First-principles data

* V3WSi2C6 [No. 156], 8% unlike-species pairs, P3m1 ordering: DFT-r2SCAN (remark: doubtful: it includes the strain energy of another functional's geometry) energy per atom referenced to the P3m1-ordered phase with 0% unlike pairs -2.270 meV per atom
* ordered W0.25Mo0.75SSe0.5Te0.5 [No. 156], 8% unlike-species pairs, P3m1 ordering: HSE06+D3(BJ) (remark: doubtful: it includes the strain energy of another functional's geometry) energy per atom referenced to the P3m1-ordered phase with 0% unlike pairs -0.438 meV per atom
* Rb2SnPbAsBi [No. 6]: PET-OMat-S (machine-learned potential) energy per atom referenced to the P3m1-ordered phase with 0% unlike pairs 0.200 meV per atom
* Nb2SSeTe2 [P3m1], P3m1 order with 10% unlike pairs: DFT-r2SCAN (remark: doubtful: it includes the strain energy of another functional's geometry) energy per atom referenced to the P3m1-ordered phase with 0% unlike pairs -1.945 meV per atom